First-principles data

* tetragonal ordered Hg₀.₅Zn₀.₅Se₀.₇₅Te₀.₂₅ (P4̄m2), neutral Fᵢ, 32-atom cell: r²SCAN (remark: doubtful) net spin moment of the cell 0.141 μB, largest spin moment on one atom 0.105 μB